Computed values

We ran r2SCAN+rVV10 on BF3 adsorbed on chlorinated rutile TiO2(110) with 2.6 terminal and 2.6 bridging Cl per nm² (coverage 0.87 per nm², intact) and found that its minimum F-Ti distance between adsorbate F and surface Ti is 2.08 Å, its minimum B-O distance between adsorbate B and surface O is 1.52 Å and its largest change in boron-fluorine bond length on adsorption is 0.140 Å.